Calculated properties

We ran BEEF-vdW on the (001) surface of Y3Se2S2 in C2/m (13.6 Å film) (remark: doubtful: it includes the strain energy of another functional's geometry) and found that its γ_surf is 0.51 J m-2. When the (110) surface of MnGa2O4 in C2/m (8.6 Å film) is calculated with r2SCAN+rVV10 (remark: not the ground state), the γ_surf is 1.27 J m-2. When the ordered In₀.₈Ga₀.₂As(100) surface in I4̄ (film thickness 9.5 Å) is calculated with HISS (remark: doubtful: it includes the strain energy of another functional's geometry), the γ_surf is 0.97 J m-2. We ran PET-OMat-S (machine-learned potential) on the AlZn₂Au₄Mg(101̄0) surface in R3̄m (film thickness 6.5 Å) and found that its γ_surf is 0.79 J m-2. When a (100)-oriented surface of potassium orthovanadate (K₃VO₄) in I4̄2m (film thickness 5.6 Å) is calculated with DFT-r2SCAN, the γ_surf is 0.29 J m-2. We ran DFT-HSE06 on the ordered Ta₀.₂₅Nb₀.₇₅O₂(001) surface in Immm (film thickness 3.5 Å) (remark: doubtful: it includes the strain energy of another functional's geometry) and found that its γ_surf is 1.27 J m-2. When the Ir₂Cr(001) surface in Cmcm (film thickness 6.4 Å) is calculated with DFT-HSE06 (remark: doubtful: it includes the strain energy of another functional's geometry), the γ_surf is 2.77 J m-2. We ran MACE-MPA-0 (machine-learned potential) on the YLaSbO₂(100) surface in I4mm (film thickness 3.9 Å) and found that its γ_surf is 0.65 J m-2. When the (110) surface of Ta5Mn4Rh in P4/mmm (8.5 Å film) is calculated with DFT-r2SCAN (remark: doubtful: the cells may be in different spin or electronic states, so their differences needn't come from the stated change), the γ_surf is 2.88 J m-2. We ran SOGGA on the ordered Na₀.₅Li₀.₅NbSe₂(101̄0) surface in P3̄m1 (film thickness 12.1 Å) (remark: doubtful: it includes the strain energy of another functional's geometry) and found that its γ_surf is 1.25 J m-2. When the (100) surface of Ba2HgAsSb in P21/m (15.3 Å film) is calculated with DFT-r2SCAN, the γ_surf is 0.31 J m-2. When the (10-10) surface of Sc6FeSe2 in P-62m (19.0 Å film) is calculated with PET-OMat-S (machine-learned potential), the γ_surf is 0.48 J m-2.